Compound & Space group & Method & Remark & Calculated extent of unoccupied surface states into the band gap [eV] & Calculated intrusion of filled surface bands into the bulk gap [eV] & Calculated total extent of surface states into the band gap [eV] \\
\hline
CuZn2GaS4 & I-42m & a search for surface states (r2SCAN) & may differ on a face or cut of like energy & 0.00 & 0.00 & 0.00 \\
BeTe & F-43m & a search for surface states (r2SCAN) & - & 0.38 & 0.00 & 0.38 \\
tetragonal zinc aluminum telluride (ZnAl$_{2}$Te$_{4}$) & I-4 & a search for surface states (r2SCAN) & may differ on a face or cut of like energy & 0.00 & 0.65 & 0.65 \\
orthorhombic lead zirconate & - & a search for surface states (r2SCAN) & may differ on a face or cut of like energy & 0.28 & 0.00 & 0.28 \\
orthorhombic O$_{3}$PdSr$_{2}$ & Immm & a search for surface states (r2SCAN) & the crystal distorts in a learned potential & 0.00 & 0.00 & 0.00 \\
wurtzite-stannite Cu2CdGeS4 & Pmn21 & a search for surface states (r2SCAN) & - & 0.00 & 0.00 & 0.00 \\
tetragonal cadmium diarsenide (CdAs$_{2}$) & I4$_{1}$22 & a search for surface states (r2SCAN) & may differ on a face or cut of like energy & 0.00 & 0.03 & 0.03 \\
trigonal InS$_{3}$Si & P-31m & a search for surface states (r2SCAN+rVV10) & - & 0.00 & 0.00 & 0.00 \\